{"formula": "amorphous mixed oxide of indium, gallium and zinc in the atomic proportions 1:1:2", "case": "O atom (bonded to 1 In, 1 Ga and 1 Zn; 3.79 Å from the defect) at interstitial H (charge +1; as a hydroxyl; nearest metals Ga at 2.4 Å, Zn at 2.5 Å, Ga at 3.2 Å, In at 3.3 Å and In at 3.6 Å)", "xc": "DFT (r2SCAN)", "remark": "such values missed their lab check; a learned potential made the glass", "¹⁷O quadrupole coupling constant (C_Q) [MHz]": 3.91, "EFG asymmetry parameter η": 0.08}
{"formula": "isolated neutral N–Si atom pair", "case": "lowest-energy electronic state found", "xc": "scalar-relativistic r2SCAN", "highest occupied molecular orbital (HOMO) energy at r = 0.4 Å [eV]": -3.55, "highest occupied molecular orbital (HOMO) energy at r = 0.45 Å [eV]": -3.32, "highest occupied molecular orbital (HOMO) energy at r = 0.5 Å [eV]": -3.14, "highest occupied molecular orbital (HOMO) energy at r = 0.6 Å [eV]": -2.89, "highest occupied molecular orbital (HOMO) energy at r = 0.7 Å [eV]": -2.70, "highest occupied molecular orbital (HOMO) energy at r = 0.8 Å [eV]": -2.36}
{"formula": "amorphous In-Ga oxide (In:Ga = 3:1)", "case": "O atom (bonded to 2 In and 1 Ga at 1.86 to 2.17 Å), defect-free, quenched sample 4", "xc": "LAK on r2SCAN geometries", "remark": "such values missed their lab check; a learned potential made the glass", "¹⁷O quadrupole coupling constant (C_Q) [MHz]": 5.29}
{"formula": "the reaction Al(N(CH3)2)2(Cp)* → Al(N(CH3)2)(Cp)* + N(CH3)2* on Al/Co-terminated CoAl(110)", "xc": "harmonic transition-state theory on rev-vdW-DF2", "remark": "this method missed its lab check on barriers", "log10 of the site-normalized backward rate constant in s⁻¹ at unit coverages, 300 °C": 6.4, "base-10 logarithm of the reactive sticking coefficient at 300 °C": 0.0}
{"formula": "LaAlO3 crystallized in a perovskite lattice", "case": "film orientation: (001), biaxial strain: -2%, SG: I4/mcm", "xc": "HSE06 on r2SCAN+rVV10 geometries", "remark": "not checked against measurements", "computed band gap [eV]": 4.60}
{"formula": "polar Pca2₁ HfO2 containing Bi on 12.5% of cation sites together with compensating O-site vacancies on 3.12% of O sites", "case": "zero pressure, one Hf28Bi4O62 SQS", "xc": "HSE06 on r2SCAN+rVV10 geometries", "remark": "not checked against measurements", "computed band gap (counting any defect levels) [eV]": 3.68}
{"formula": "gas-phase reaction SnF3(OH) → SnF3 + OH", "xc": "a collision-limit estimate on ωB97M-V//PBE0-D3(BJ)", "remark": "not checked against measurements", "common logarithm of an upper bound on the high-pressure-limit rate constant in s⁻¹ at 200 °C": -21.8, "common logarithm of an upper bound on the high-pressure-limit rate constant in s⁻¹ at 300 °C": -14.9, "common logarithm of an upper bound on the high-pressure-limit rate constant in s⁻¹ at 400 °C": -10.2}
{"formula": "YIr2Si2", "sg": "No. 139", "xc": "RPBE + Boltzmann transport", "remark": "the same calculation in r2SCAN missed its lab check", "phonon-limited electrical resistivity along a at 373 K [μΩ cm]": 34.9, "electrical resistivity due to phonon scattering at 373 K, current along c [μΩ cm]": 15.5, "phonon-limited electrical resistivity at 373 K, averaged over directions [μΩ cm]": 24.6}
{"formula": "HfO2 on Si(001) with an interfacial SiO2 layer", "case": "Si atom (bonded to 1 O at 1.65 Å, 1 Cl at 2.08 Å and 2 Si at 2.29 to 2.31 Å; bonded to the added Cl; 0.8 Å into the Si from the Si/SiO2 interface at the channel's upper face) at a Si dangling bond (backed by two Si and one O) with added Cl (charge 0; 0.2 Å into the Si from the Si/SiO2 interface at the channel's upper face) in a stack", "xc": "PBEsol ΔSCF on HSE06 geometries", "remark": "atoms' shifts narrowly missed their lab check; one small model of the interface; the frozen core made Si's shifts 12% too large in test molecules", "Si 2p binding energy shift with respect to the same atom without the defect [eV]": 0.67, "Si 2p binding-energy shift excluding final-state screening, vs. the same atom with no defect [eV]": 0.73, "final-state term of ΔE_B(Si 2p) relative to the same atom in the defect-free model [eV]": -0.06}
{"formula": "the gas-phase dissociative electron attachment e⁻ + SiCp → Si + Cp⁻", "xc": "CCSD(T)//ωB97X-D3(BJ)", "remark": "not checked against measurements", "thermodynamic energy threshold E_thr at 0 K [eV]": 1.19}
{"formula": "gas-phase dissociative ionization e⁻ + IrCp(CO)(PMe3) → IrCp(CO)⁺ + PMe3 + 2 e⁻", "xc": "r2SCAN-D4//ωB97X-D3(BJ)", "remark": "not checked against measurements", "thermodynamic energy threshold E_thr at 0 K [eV]": 10.19}
{"formula": "hydroxylated anatase TiO2(001), with 4.7 terminal OH per nm²", "case": "F atom (in C2F3O2; bonded to C; one of 3 alike) of the adsorbed product of the step OH* + CF3COOH → O2CCF3* + H2O, coverage 0.78 per nm²", "xc": "r2SCAN ΔSCF on r2SCAN+rVV10 geometries", "remark": "not checked against measurements; the real surface's full reconstruction is left out; the product may have lower forms", "F 1s XPS chemical shift referenced to the F atom bonded to C in the free CF3COOH molecule [eV]": -1.21, "initial-state term of ΔE_B(F 1s) relative to F attached to C in CF3COOH gas [eV]": -0.14, "core-hole screening part of the F 1s CLS relative to F bonded to C in an isolated CF3COOH molecule [eV]": -1.07}
{"formula": "an extra Rh atom in amorphous HfSiO4", "case": "charge +1, Fermi level at mid-gap, mean over cells' lowest sites", "xc": "r2SCAN+rVV10 on r2SCAN geometries", "remark": "not checked against measurements; a learned potential made the glass", "heat of solution relative to bulk Rh [eV]": 2.22, "solution energy relative to a free Rh atom [eV]": -3.57}
{"formula": "isolated neutral S–Hg atom pair", "case": "lowest state found, V(r)/(Z_1Z_2e²/4πε_0r)", "xc": "scalar-relativistic r2SCAN", "remark": "not checked against measurements", "screening function at an interatomic distance of 0.7 Å": 0.0233, "screening function at an interatomic distance of 0.8 Å": 0.0161, "screening function at an interatomic distance of 0.9 Å": 0.0110, "screening function at an interatomic distance of 1 Å": 0.00761, "screening function at an interatomic distance of 1.1 Å": 0.00531, "screening function at an interatomic distance of 1.2 Å": 0.00372}
{"formula": "H_i near the Al2O3/4H-SiC(0001) interface", "case": "4.8 Å into the 4H-SiC from interface 2, the C face, (000-1), of 4H-SiC against Al2O3, bonded to 1 C + 1 Si at charge +1, bonded to 3 Si at charge -1", "xc": "hybrid DFT (HSE06)", "remark": "one site in one model; this method missed its lab check", "effective correlation energy U for defect charge q = 0 [eV]": -1.18}
{"formula": "cluster of 5 Ir atoms on Cu(111)", "case": "unreacted with the surface", "xc": "RPBE", "remark": "the same calculation in r2SCAN+rVV10 missed its lab check; a larger cell may hold a lower, longer shape", "energy of the heaped or upright form less the flat-lying form [eV]": 0.53}